Simulation summary

[DFT (r2SCAN)] Hg3STe2 (space group P3m1): bulk modulus = 43 GPa
[MS-B86bl] Al₄AuSc₂Ge₂ (space group I4/mmm, No. 139): density of states within about 0.2 eV of the Fermi level = 0.409 states/eV per atom